tetragonal zirconia by DFT (PBE) (remark: doubtful: it includes the strain energy of another functional's geometry) => structural energy difference relative to the P21/c form 34.41 meV atom⁻¹
VNbO₄ (Cmmm) by optB88-vdW (remark: doubtful: it includes the strain energy of another functional's geometry) => structural energy difference relative to the P21/c form 18.89 meV atom⁻¹
zirconium diselenide (I4₁/amd) by LAK (remark: doubtful: it includes the strain energy of another functional's geometry) => structural energy difference relative to the P21/c form 17.96 meV atom⁻¹
HfZrO4 (I41/a) by DFT (PBEsol) => structural energy difference relative to the P21/c form -30.41 meV atom⁻¹
tungsten trioxide (P4/nmm) by DFT (PBE) => structural energy difference relative to the P21/c form 4.27 meV atom⁻¹
rutile hafnium oxide by DFT (PBE) => structural energy difference relative to the P21/c form 22.18 meV atom⁻¹
silver telluride (I4/mmm) by SevenNet-0 (machine-learned potential) => structural energy difference relative to the P21/c form 15.13 meV atom⁻¹
akimotoite (magnesium metasilicate) (R3̄) by rigid-ion Morse (force field) => structural energy difference relative to the P21/c form 165.1 meV atom⁻¹
trigonal Se (P3121) by DFT-LDA (remark: doubtful: it includes the strain energy of another functional's geometry) => structural energy difference relative to the P21/c form -67.74 meV atom⁻¹
Bi2O3 (P-3m1) by MACE-MPA-0 (machine-learned potential) => structural energy difference relative to the P21/c form 55.75 meV atom⁻¹
ZrS2 (I41/amd) by LDA (VWN) (remark: doubtful: it includes the strain energy of another functional's geometry) => structural energy difference relative to the P21/c form 106.5 meV atom⁻¹
Sr₂CaWO₆ (Fm3̄m) by DFT (PBEsol) => structural energy difference relative to the P21/c form 76.62 meV atom⁻¹
technetium dioxide (I4₁/amd) by MACE-MPA-0 (machine-learned potential) => structural energy difference relative to the P21/c form 193.0 meV atom⁻¹
copper(II) chloride (P4/mmm) by GFN1-xTB (tight binding) (remark: doubtful: the reference from which the result counts may be unsound) => structural energy difference relative to the P21/c form 206.0 meV atom⁻¹
calcium orthogermanate (P3̄m1) by LAK (remark: doubtful: it includes the strain energy of another functional's geometry) => structural energy difference relative to the P21/c form 162.2 meV atom⁻¹
arsenic monosulfide (C2/c) by DFT-LDA (remark: doubtful: it includes the strain energy of another functional's geometry) => structural energy difference relative to the P21/c form 8.06 meV atom⁻¹
NbNO (I4₁md) by DFT (PBEsol) => structural energy difference relative to the P21/c form 114.6 meV atom⁻¹